DFT results

When Mo2ZrN3 (P4/nmm, tetragonal) is calculated with mBEEF, the density of states within about 0.4 eV of the Fermi level is 0.506 states/eV per atom. When Ca2SCl2 (P-3m1, trigonal) is calculated with HSE06+D3(BJ), the mean electron effective mass is 0.59 electron masses.